orthorhombic Sr2CuCoN2 (Pmmm) (temperature: 300, mass of: Sr, mass: 40.1) was studied in Boltzmann equation in r2SCAN, with Sr's mass set to 40.1, where its mean relative phonon linewidth at 300 K (BTE, r2SCAN, one element's mass changed) equals 0.88 %, its wave-like tunneling fraction of the lattice thermal conductivity at 300 K from the Boltzmann transport equation in r2SCAN with the mass of one element altered equals 0.88 %, its four-phonon scattering fraction for heat-carrying modes at 300 K from the Boltzmann transport equation with r2SCAN and an altered atomic mass for one element equals 9.8 % and its phonon mean free path at 50% cumulative lattice thermal conductivity at 300 K (BTE, r2SCAN, one element's mass changed) equals 32.9 nm.
La2SnSe (I41/amd) (temperature: 300, mass of: La, mass: 300.0) was studied in Boltzmann equation in r2SCAN, with La's mass set to 300, where its mean relative phonon linewidth at 300 K (BTE, r2SCAN, one element's mass changed) equals 1.09 %, its wave-like tunneling fraction of the lattice thermal conductivity at 300 K from the Boltzmann transport equation in r2SCAN with the mass of one element altered equals 1.95 %, its four-phonon scattering fraction for heat-carrying modes at 300 K from the Boltzmann transport equation with r2SCAN and an altered atomic mass for one element equals 7.3 % and its phonon mean free path at 50% cumulative lattice thermal conductivity at 300 K (BTE, r2SCAN, one element's mass changed) equals 60.3 nm.
Within Boltzmann equation in r2SCAN, with Eu's mass set to 24, tetragonal EuIr4In2Ge4 (I-42m) (temperature: 300, mass of: Eu, mass: 24.0) is found to have a mean relative phonon linewidth at 300 K (BTE, r2SCAN, one element's mass changed) of 2.00 %, a wave-like tunneling fraction of the lattice thermal conductivity at 300 K from the Boltzmann transport equation in r2SCAN with the mass of one element altered of 4.00 %, a four-phonon scattering fraction for heat-carrying modes at 300 K from the Boltzmann transport equation with r2SCAN and an altered atomic mass for one element of 3.0 % and a phonon mean free path at 50% cumulative lattice thermal conductivity at 300 K (BTE, r2SCAN, one element's mass changed) of 64.1 nm.
Within Boltzmann equation in r2SCAN, with Pt's mass set to 59, rhombohedral CoPtF6 (R-3) (temperature: 300, mass of: Pt, mass: 59.0) is found to have a mean relative phonon linewidth at 300 K (BTE, r2SCAN, one element's mass changed) of 2.40 %, a wave-like tunneling fraction of the lattice thermal conductivity at 300 K from the Boltzmann transport equation in r2SCAN with the mass of one element altered of 4.00 %, a four-phonon scattering fraction for heat-carrying modes at 300 K from the Boltzmann transport equation with r2SCAN and an altered atomic mass for one element of 9.0 % and a phonon mean free path at 50% cumulative lattice thermal conductivity at 300 K (BTE, r2SCAN, one element's mass changed) of 28.8 nm.
Within Boltzmann equation in r2SCAN, with N's mass set to 56, hexagonal W5N6 (P6_3/mcm) (temperature: 300, grain: 20, mass of: N, mass: 56.0) is found to have a mean relative phonon linewidth at 300 K (BTE, r2SCAN, one element's mass changed) of 0.28 %, a wave-like tunneling fraction of the lattice thermal conductivity at 300 K from the Boltzmann transport equation in r2SCAN with the mass of one element altered of 1.53 %, a four-phonon scattering fraction for heat-carrying modes at 300 K from the Boltzmann transport equation with r2SCAN and an altered atomic mass for one element of 2.3 % and a phonon mean free path at 50% cumulative lattice thermal conductivity at 300 K (BTE, r2SCAN, one element's mass changed) of 63.7 nm.
Within Boltzmann equation in r2SCAN+rVV10, with As's mass set to 121.8, rhombohedral Bi3AsTe6 (R3m) (temperature: 300, mass of: As, mass: 121.8) (remark: relaxed again to a volume 8% larger than its try's) is found to have a mean relative phonon linewidth at 300 K (BTE, r2SCAN, one element's mass changed) of 21.2 %.
Within Boltzmann equation in r2SCAN, with Al's mass set to 45, orthorhombic GdAlO3 (temperature: 300, grain: 20, mass of: Al, mass: 45.0) is found to have a mean relative phonon linewidth at 300 K (BTE, r2SCAN, one element's mass changed) of 1.93 %, a wave-like tunneling fraction of the lattice thermal conductivity at 300 K from the Boltzmann transport equation in r2SCAN with the mass of one element altered of 5.47 %, a four-phonon scattering fraction for heat-carrying modes at 300 K from the Boltzmann transport equation with r2SCAN and an altered atomic mass for one element of 5.1 % and a phonon mean free path at 50% cumulative lattice thermal conductivity at 300 K (BTE, r2SCAN, one element's mass changed) of 87.3 nm.
Within Boltzmann equation in r2SCAN, with Sb's mass set to 67.7, hexagonal SrSb (P-62m) (temperature: 300, mass of: Sb, mass: 67.7) is found to have a mean relative phonon linewidth at 300 K (BTE, r2SCAN, one element's mass changed) of 1.57 %, a wave-like tunneling fraction of the lattice thermal conductivity at 300 K from the Boltzmann transport equation in r2SCAN with the mass of one element altered of 6.49 %, a four-phonon scattering fraction for heat-carrying modes at 300 K from the Boltzmann transport equation with r2SCAN and an altered atomic mass for one element of 6.9 % and a phonon mean free path at 50% cumulative lattice thermal conductivity at 300 K (BTE, r2SCAN, one element's mass changed) of 24.2 nm.
rhombohedral SrZrP2 (R-3m) (temperature: 300, grain: 20, mass of: Zr, mass: 178.5) was studied in Boltzmann equation in r2SCAN, with Zr's mass set to 178.5, where its mean relative phonon linewidth at 300 K (BTE, r2SCAN, one element's mass changed) equals 1.10 %, its wave-like tunneling fraction of the lattice thermal conductivity at 300 K from the Boltzmann transport equation in r2SCAN with the mass of one element altered equals 1.00 %, its four-phonon scattering fraction for heat-carrying modes at 300 K from the Boltzmann transport equation with r2SCAN and an altered atomic mass for one element equals 7.0 % and its phonon mean free path at 50% cumulative lattice thermal conductivity at 300 K (BTE, r2SCAN, one element's mass changed) equals 22.7 nm.
Within Boltzmann equation in r2SCAN, with Mg's mass set to 157.2, cubic Gd3MgO (Pm-3m) (temperature: 300, mass of: Mg, mass: 157.2) is found to have a mean relative phonon linewidth at 300 K (BTE, r2SCAN, one element's mass changed) of 1.40 %, a wave-like tunneling fraction of the lattice thermal conductivity at 300 K from the Boltzmann transport equation in r2SCAN with the mass of one element altered of 1.77 %, a four-phonon scattering fraction for heat-carrying modes at 300 K from the Boltzmann transport equation with r2SCAN and an altered atomic mass for one element of 7.1 % and a phonon mean free path at 50% cumulative lattice thermal conductivity at 300 K (BTE, r2SCAN, one element's mass changed) of 23.6 nm.
Within Boltzmann equation in r2SCAN, with Mn's mass set to 127.6, tetragonal MgMnTe2 (P-4m2) (temperature: 300, mass of: Mn, mass: 127.6) is found to have a mean relative phonon linewidth at 300 K (BTE, r2SCAN, one element's mass changed) of 1.08 %, a wave-like tunneling fraction of the lattice thermal conductivity at 300 K from the Boltzmann transport equation in r2SCAN with the mass of one element altered of 0.66 %, a four-phonon scattering fraction for heat-carrying modes at 300 K from the Boltzmann transport equation with r2SCAN and an altered atomic mass for one element of 20.2 % and a phonon mean free path at 50% cumulative lattice thermal conductivity at 300 K (BTE, r2SCAN, one element's mass changed) of 145.0 nm.
orthorhombic Sm2AlS (Cmcm) (temperature: 300, mass of: Al, mass: 80.0) was studied in Boltzmann equation in r2SCAN, with Al's mass set to 80, where its mean relative phonon linewidth at 300 K (BTE, r2SCAN, one element's mass changed) equals 1.06 %, its wave-like tunneling fraction of the lattice thermal conductivity at 300 K from the Boltzmann transport equation in r2SCAN with the mass of one element altered equals 1.60 %, its four-phonon scattering fraction for heat-carrying modes at 300 K from the Boltzmann transport equation with r2SCAN and an altered atomic mass for one element equals 7.4 % and its phonon mean free path at 50% cumulative lattice thermal conductivity at 300 K (BTE, r2SCAN, one element's mass changed) equals 39.6 nm.
Within Boltzmann equation in r2SCAN, with Bi's mass set to 52.2, tetragonal GdBiTe (P4/nmm) (temperature: 300, grain: 50, mass of: Bi, mass: 52.2) is found to have a mean relative phonon linewidth at 300 K (BTE, r2SCAN, one element's mass changed) of 1.35 %, a wave-like tunneling fraction of the lattice thermal conductivity at 300 K from the Boltzmann transport equation in r2SCAN with the mass of one element altered of 3.11 %, a four-phonon scattering fraction for heat-carrying modes at 300 K from the Boltzmann transport equation with r2SCAN and an altered atomic mass for one element of 12.2 % and a phonon mean free path at 50% cumulative lattice thermal conductivity at 300 K (BTE, r2SCAN, one element's mass changed) of 14.3 nm.
Within Boltzmann equation in r2SCAN, with Sc's mass set to 164.9, rhombohedral Sc6NpO12 (R-3) (temperature: 300, grain: 50, mass of: Sc, mass: 164.9) is found to have a mean relative phonon linewidth at 300 K (BTE, r2SCAN, one element's mass changed) of 2.34 %, a wave-like tunneling fraction of the lattice thermal conductivity at 300 K from the Boltzmann transport equation in r2SCAN with the mass of one element altered of 10.06 %, a four-phonon scattering fraction for heat-carrying modes at 300 K from the Boltzmann transport equation with r2SCAN and an altered atomic mass for one element of 4.9 % and a phonon mean free path at 50% cumulative lattice thermal conductivity at 300 K (BTE, r2SCAN, one element's mass changed) of 63.2 nm.
hexagonal Sc2InO (P6_3/mmc) (temperature: 300, grain: 20, mass of: In, mass: 60.0) was studied in Boltzmann equation in r2SCAN, with In's mass set to 60, where its mean relative phonon linewidth at 300 K (BTE, r2SCAN, one element's mass changed) equals 0.72 %, its wave-like tunneling fraction of the lattice thermal conductivity at 300 K from the Boltzmann transport equation in r2SCAN with the mass of one element altered equals 0.80 %, its four-phonon scattering fraction for heat-carrying modes at 300 K from the Boltzmann transport equation with r2SCAN and an altered atomic mass for one element equals 9.0 % and its phonon mean free path at 50% cumulative lattice thermal conductivity at 300 K (BTE, r2SCAN, one element's mass changed) equals 24.6 nm.
Within Boltzmann equation in r2SCAN, with Te's mass set to 18, rhombohedral Sc2GeTe (R-3m) (temperature: 300, mass of: Te, mass: 18.0) is found to have a mean relative phonon linewidth at 300 K (BTE, r2SCAN, one element's mass changed) of 0.64 %, a wave-like tunneling fraction of the lattice thermal conductivity at 300 K from the Boltzmann transport equation in r2SCAN with the mass of one element altered of 0.73 %, a four-phonon scattering fraction for heat-carrying modes at 300 K from the Boltzmann transport equation with r2SCAN and an altered atomic mass for one element of 8.8 % and a phonon mean free path at 50% cumulative lattice thermal conductivity at 300 K (BTE, r2SCAN, one element's mass changed) of 32.5 nm.
Gd6WO12 (R-3) (temperature: 300, mass of: W, mass: 127.6) was studied in Boltzmann equation in r2SCAN, with W's mass set to 127.6, where its mean relative phonon linewidth at 300 K (BTE, r2SCAN, one element's mass changed) equals 2.50 %, its wave-like tunneling fraction of the lattice thermal conductivity at 300 K from the Boltzmann transport equation in r2SCAN with the mass of one element altered equals 11.00 %, its four-phonon scattering fraction for heat-carrying modes at 300 K from the Boltzmann transport equation with r2SCAN and an altered atomic mass for one element equals 8.0 % and its phonon mean free path at 50% cumulative lattice thermal conductivity at 300 K (BTE, r2SCAN, one element's mass changed) equals 57.6 nm.
tetragonal Ga2PbTe (I-42d) (temperature: 300, mass of: Ga, mass: 114.8) was studied in Boltzmann equation in r2SCAN+rVV10, with Ga's mass set to 114.8, where its mean relative phonon linewidth at 300 K (BTE, r2SCAN, one element's mass changed) equals 1.53 %, its wave-like tunneling fraction of the lattice thermal conductivity at 300 K from the Boltzmann transport equation in r2SCAN with the mass of one element altered equals 2.31 %, its four-phonon scattering fraction for heat-carrying modes at 300 K from the Boltzmann transport equation with r2SCAN and an altered atomic mass for one element equals 22.4 % and its phonon mean free path at 50% cumulative lattice thermal conductivity at 300 K (BTE, r2SCAN, one element's mass changed) equals 97.1 nm.
Within Boltzmann equation in r2SCAN, with Li's mass set to 23, ilmenite-type LiNbO3 (temperature: 300, mass of: Li, mass: 23.0) is found to have a mean relative phonon linewidth at 300 K (BTE, r2SCAN, one element's mass changed) of 8.34 %.
Within Boltzmann equation in r2SCAN, with C's mass set to 48, orthorhombic Hf6PtC4 (Cmcm) (temperature: 300, mass of: C, mass: 48.0) is found to have a mean relative phonon linewidth at 300 K (BTE, r2SCAN, one element's mass changed) of 0.50 %, a wave-like tunneling fraction of the lattice thermal conductivity at 300 K from the Boltzmann transport equation in r2SCAN with the mass of one element altered of 2.00 %, a four-phonon scattering fraction for heat-carrying modes at 300 K from the Boltzmann transport equation with r2SCAN and an altered atomic mass for one element of 2.0 % and a phonon mean free path at 50% cumulative lattice thermal conductivity at 300 K (BTE, r2SCAN, one element's mass changed) of 66.0 nm.
Within Boltzmann equation in r2SCAN+rVV10, with As's mass set to 10.8, tetragonal Cu3AsS4 (temperature: 300, mass of: As, mass: 10.8) is found to have a mean relative phonon linewidth at 300 K (BTE, r2SCAN, one element's mass changed) of 3.35 %, a wave-like tunneling fraction of the lattice thermal conductivity at 300 K from the Boltzmann transport equation in r2SCAN with the mass of one element altered of 3.19 %, a four-phonon scattering fraction for heat-carrying modes at 300 K from the Boltzmann transport equation with r2SCAN and an altered atomic mass for one element of 15.5 % and a phonon mean free path at 50% cumulative lattice thermal conductivity at 300 K (BTE, r2SCAN, one element's mass changed) of 164.1 nm.
tetragonal Ag2HgSnTe4 (I-42m) (temperature: 300, mass of: Hg, mass: 112.4) was studied in Boltzmann equation in r2SCAN+rVV10, with Hg's mass set to 112.4, where its mean relative phonon linewidth at 300 K (BTE, r2SCAN, one element's mass changed) equals 6.54 %, its wave-like tunneling fraction of the lattice thermal conductivity at 300 K from the Boltzmann transport equation in r2SCAN with the mass of one element altered equals 12.93 %, its four-phonon scattering fraction for heat-carrying modes at 300 K from the Boltzmann transport equation with r2SCAN and an altered atomic mass for one element equals 39.5 % and its phonon mean free path at 50% cumulative lattice thermal conductivity at 300 K (BTE, r2SCAN, one element's mass changed) equals 21.6 nm.
Within Boltzmann equation in r2SCAN+rVV10, with P's mass set to 119, rhombohedral BaSn2P2 (R-3m) (temperature: 300, mass of: P, mass: 119.0) is found to have a mean relative phonon linewidth at 300 K (BTE, r2SCAN, one element's mass changed) of 1.13 %, a wave-like tunneling fraction of the lattice thermal conductivity at 300 K from the Boltzmann transport equation in r2SCAN with the mass of one element altered of 3.13 %, a four-phonon scattering fraction for heat-carrying modes at 300 K from the Boltzmann transport equation with r2SCAN and an altered atomic mass for one element of 7.5 % and a phonon mean free path at 50% cumulative lattice thermal conductivity at 300 K (BTE, r2SCAN, one element's mass changed) of 14.8 nm.
orthorhombic Hg2CdTe3 (Imm2) (temperature: 300, mass of: Hg, mass: 112.4) was studied in Boltzmann equation in r2SCAN+rVV10, with Hg's mass set to 112.4, where its mean relative phonon linewidth at 300 K (BTE, r2SCAN, one element's mass changed) equals 8.12 %.
BiAsTe3 (R3m) (temperature: 300, mass of: As, mass: 121.8) was studied in Boltzmann equation in r2SCAN+rVV10, with As's mass set to 121.8 (remark: relaxed again to a volume 9% larger than its try's), where its mean relative phonon linewidth at 300 K (BTE, r2SCAN, one element's mass changed) equals 12.96 %.
Within Boltzmann equation in r2SCAN, with Na's mass set to 1, NaPdF3 (Pnma) (temperature: 300, mass of: Na, mass: 1.0) is found to have a mean relative phonon linewidth at 300 K (BTE, r2SCAN, one element's mass changed) of 15.31 %.
triclinic Hf7TiO16 (P-1) (temperature: 300, mass of: Ti, mass: 91.2) was studied in Boltzmann equation in r2SCAN, with Ti's mass set to 91.2, where its mean relative phonon linewidth at 300 K (BTE, r2SCAN, one element's mass changed) equals 1.80 %, its four-phonon scattering fraction for heat-carrying modes at 300 K from the Boltzmann transport equation with r2SCAN and an altered atomic mass for one element equals 5.5 % and its phonon mean free path at 50% cumulative lattice thermal conductivity at 300 K (BTE, r2SCAN, one element's mass changed) equals 37.7 nm.
triclinic In5SnAs3Te (P1) (temperature: 300, mass of: As, mass: 121.8) was studied in Boltzmann equation in r2SCAN+rVV10, with As's mass set to 121.8, where its mean relative phonon linewidth at 300 K (BTE, r2SCAN, one element's mass changed) equals 1.16 %, its wave-like tunneling fraction of the lattice thermal conductivity at 300 K from the Boltzmann transport equation in r2SCAN with the mass of one element altered equals 1.59 %, its four-phonon scattering fraction for heat-carrying modes at 300 K from the Boltzmann transport equation with r2SCAN and an altered atomic mass for one element equals 15.7 % and its phonon mean free path at 50% cumulative lattice thermal conductivity at 300 K (BTE, r2SCAN, one element's mass changed) equals 152.0 nm.
Sc2SiTe (I41/amd) (temperature: 300, mass of: Te, mass: 45.0) was studied in Boltzmann equation in r2SCAN, with Te's mass set to 45, where its mean relative phonon linewidth at 300 K (BTE, r2SCAN, one element's mass changed) equals 1.10 %, its wave-like tunneling fraction of the lattice thermal conductivity at 300 K from the Boltzmann transport equation in r2SCAN with the mass of one element altered equals 2.00 %, its four-phonon scattering fraction for heat-carrying modes at 300 K from the Boltzmann transport equation with r2SCAN and an altered atomic mass for one element equals 13.0 % and its phonon mean free path at 50% cumulative lattice thermal conductivity at 300 K (BTE, r2SCAN, one element's mass changed) equals 25.5 nm.
CuHg2InSe4 (I-42m) (temperature: 300, mass of: Hg, mass: 89.0) was studied in Boltzmann equation in r2SCAN, with Hg's mass set to 89, where its mean relative phonon linewidth at 300 K (BTE, r2SCAN, one element's mass changed) equals 6.58 %, its wave-like tunneling fraction of the lattice thermal conductivity at 300 K from the Boltzmann transport equation in r2SCAN with the mass of one element altered equals 9.17 %, its four-phonon scattering fraction for heat-carrying modes at 300 K from the Boltzmann transport equation with r2SCAN and an altered atomic mass for one element equals 34.7 % and its phonon mean free path at 50% cumulative lattice thermal conductivity at 300 K (BTE, r2SCAN, one element's mass changed) equals 41.0 nm.
monoclinic Cu2HgSnSeS3 (Cm) (temperature: 300, mass of: Hg, mass: 112.4) was studied in Boltzmann equation in r2SCAN, with Hg's mass set to 112.4, where its mean relative phonon linewidth at 300 K (BTE, r2SCAN, one element's mass changed) equals 3.78 %, its wave-like tunneling fraction of the lattice thermal conductivity at 300 K from the Boltzmann transport equation in r2SCAN with the mass of one element altered equals 4.08 %, its four-phonon scattering fraction for heat-carrying modes at 300 K from the Boltzmann transport equation with r2SCAN and an altered atomic mass for one element equals 28.9 % and its phonon mean free path at 50% cumulative lattice thermal conductivity at 300 K (BTE, r2SCAN, one element's mass changed) equals 91.9 nm.
Within Boltzmann equation in r2SCAN, with S's mass set to 128, orthorhombic EuGd3S4 (Pmmm) (temperature: 300, mass of: S, mass: 128.0) is found to have a mean relative phonon linewidth at 300 K (BTE, r2SCAN, one element's mass changed) of 0.44 %, a wave-like tunneling fraction of the lattice thermal conductivity at 300 K from the Boltzmann transport equation in r2SCAN with the mass of one element altered of 0.84 %, a four-phonon scattering fraction for heat-carrying modes at 300 K from the Boltzmann transport equation with r2SCAN and an altered atomic mass for one element of 14.9 % and a phonon mean free path at 50% cumulative lattice thermal conductivity at 300 K (BTE, r2SCAN, one element's mass changed) of 62.0 nm.